First-principles data

KNaAsH [P3m1, no. 156] was studied in r²SCAN+D3(BJ)-ATM, where its mean electronic dielectric constant ε_∞ equals 4.626 and its directionally averaged long-wavelength refractive index equals 2.151. Within B3LYP+SOC, K3YNb2O8 [P-3m1, no. 164] is found to have a computed electronic band gap of 6.24 eV. Within DFT-LDA, MgNi2Al [P4/mmm, no. 123] is found to have a density of states within about 0.2 eV of the Fermi energy of 0.531 states/eV per atom and a mean magnitude of the group velocity on the Fermi surface of 4.894 10⁵ m/s. Within HSE, BaGa2Ge2 [I4/mmm, no. 139] is found to have a minimum optical phonon frequency ω_min at the Γ point (imaginary modes negative) of 72.99 cm⁻¹.